Computed values

Compound  Space group  Case  Theory  Remark  Result
Al4RhNi  I4/mmm  on the lattice of Mg4RhNi  HSE06  -  density of states within about 0.2 eV of the Fermi level 0.363 states/eV per atom
MgZnAl  F-43m  -  AM05  -  density of states within about 0.2 eV of the Fermi level 0.342 states/eV per atom; mean Fermi velocity 10.11 10⁵ m/s
HfCoZn  Cmcm  under uniaxial strain of +1.5% in the [100] direction  rMS-RPBEl  -  density of states within about 0.2 eV of the Fermi level 0.539 states/eV per atom; energy relative to the unstrained cell 1.535 meV/atom; uniaxial stress, positive in tension 2.634 GPa
MgCaScIn  F-43m  -  AM05  -  density of states within about 0.2 eV of the Fermi level 0.674 states/eV per atom; mean Fermi velocity 2.881 10⁵ m/s
FeCo2Ga3  P4/mmm  -  r2SCAN  doubtful: it relaxed to a cell whose proportions differ from the given one's by over 8%  density of states within about 0.2 eV of the Fermi level 0.453 states/eV per atom; spin polarisation near the Fermi level -44.85 %; largest spin moment on one atom 2.586 μB
C16 Zr$_{2}$Ni  -  under uniaxial strain of +1.5% in the [110] direction  AM05  -  density of states within about 0.2 eV of the Fermi level 1.058 states/eV per atom
Cu4SSeTe2  P3m1  -  PBEsol  -  density of states within about 0.2 eV of the Fermi level 0.693 states/eV per atom; shear modulus (Hill average) 11.14 GPa; Young's modulus (Hill average) 31.82 GPa; elastic constant C11 81.20 GPa; elastic constant C12 65.72 GPa; elastic constant C13 66.15 GPa
HfInSe$_{2}$  R-3m  -  OFR2  -  density of states within about 0.2 eV of the Fermi level 0.451 states/eV per atom; mean Fermi velocity 5.490 10⁵ m/s
Pd$_{2}$CuSn$_{4}$  R-3m  -  PBEsol  -  density of states within about 0.2 eV of the Fermi level 0.366 states/eV per atom
YNbP$_{2}$  R-3m  keeping the YHfP$_{2}$ lattice  r2SCAN+SOC  -  density of states within about 0.2 eV of the Fermi level 0.399 states/eV per atom; mean Fermi velocity 4.278 10⁵ m/s
WRh$_{3}$  P6$_{3}$/mmc  -  LDA  -  density of states within about 0.2 eV of the Fermi level 0.751 states/eV per atom
B2 TiRu  -  under uniaxial strain of -4.5% in the [111] direction  r2SCAN+SOC  -  density of states within about 0.2 eV of the Fermi level 0.228 states/eV per atom; mean Fermi velocity 7.511 10⁵ m/s; energy relative to the unstrained cell 24.95 meV/atom; uniaxial stress, positive in tension -12.82 GPa
WRu$_{3}$Al$_{2}$  P4/mmm  biaxial ε$_{∥}$ = +1%, (100) plane  r2SCAN  -  density of states within about 0.2 eV of the Fermi level 0.497 states/eV per atom; mean in-plane stress, positive in tension 3.825 GPa
BaSrAu4  Immm  -  r2SCAN+rVV10  -  density of states within about 0.2 eV of the Fermi level 0.284 states/eV per atom
GaB$_{2}$Sb$_{3}$  P3m1  -  LDA  -  density of states within about 0.2 eV of the Fermi level 0.127 states/eV per atom
TaPdCu  P-6m2  keeping the TaNiCu lattice  HSE06  -  density of states within about 0.2 eV of the Fermi level 0.485 states/eV per atom; mean Fermi velocity 6.653 10⁵ m/s